DFT results

We ran hybrid DFT (HSE06) on Pb4SSeTe2 (R3m) and found that its average volume per atom is 35.4 Å^3/atom.
We ran DFT (PBEsol) on Ba2Er2O5 (C2/m) and found that its average volume per atom is 16.7 Å^3/atom.
When YInOSe2 (P4/nmm) is calculated with DFT (r2SCAN), the average volume per atom is 21.2 Å^3/atom.
We ran DFT (PBEsol) on Sc2O2Se (P-3m1) (-3% strain applied along the [0001] axis) and found that its average volume per atom is 13.8 Å^3/atom.
We ran DFT (r2SCAN) on YAl3O6 (R3) (+2.25% strain applied along the [0001] axis) and found that its average volume per atom is 9.7 Å^3/atom.
When SnPbGe3Si3 (Pm) (+0.8% biaxial strain in the (001) plane) is calculated with SevenNet-0 (machine-learned potential), the average volume per atom is 26.2 Å^3/atom.
We ran PBEsol+D3(BJ) on Cs2MgICl3 (Immm) and found that its average volume per atom is 33.4 Å^3/atom.
When In5Sn (C2) is calculated with MACE-MPA-0 (machine-learned potential), the average volume per atom is 27.4 Å^3/atom.